Simulation summary

## amorphous InGaZnO4 of low density (4.75 g/cm³), O vacancy holding one H (charge +1)
r²SCAN results
remark: not checked against measurements; a learned potential made the glass; without the cell's charged background, about 0.2 eV higher per unit of positive charge; with the core hole its sign may differ; some sites include a lasting rearrangement of the glass
initial-state O 1s binding energy shift (averaged over O atoms within 4 Å of the defect, relative to the same atoms in the defect-free structure, mean of 23 sites): 0.18 eV
initial-state O 1s ⟨E_B(with defect) − E_B(without defect)⟩ over the same O atoms within 4 Å of the defect (minimum of 23 sites): -0.10 eV
initial-state O 1s core-electron binding energy shift (ΔCEBE) from the same atoms in the defect-free host, averaged over O within 4 Å of the defect, maximum of 23 sites sampled: 0.38 eV

## hydroxylated monoclinic ZrO2(-111) facet bearing 4.5 bridging OH groups per square nanometer, MoO2Cl2 adsorbed on a full inhibitor layer of bis(dimethylamino)dimethylsilane (bound by SiMe2(NMe2)2 + H* → SiC4H12N* + C2H7N; 2.3 per nm²), less one molecule per cell,, 1.33 nm² of surface per supercell
optB88-vdW//r2SCAN+rVV10 results
remark: not checked against measurements
molecular adsorption energy (negative if bound): -2.58 eV

## Y-doped layered hexagonal AlN (16.7% of cation sites, layers held flat), Al40Y8N48 SQS supercell, one configuration, coherent with wurtzite (0001) at 0% biaxial strain
r2SCAN+rVV10 results
remark: the same calculation in HSE06 missed its lab check
calculated bandgap (counting any defect levels): 2.59 eV

## polar orthorhombic (Pca21) ZrO2 with La on 3.12% of the cation sites and Ta on 3.12% of the cation sites, stress-free, one quasi-random Zr30LaTaO64 cell
r2SCAN+rVV10 results
ECN of La: 6.8
mean bond length of lanthanum atoms: 2.369 Å
ECN of Zr: 6.7
mean bond length of zirconium atoms: 2.147 Å
ECN of Ta: 6.5
mean bond length of tantalum atoms: 2.047 Å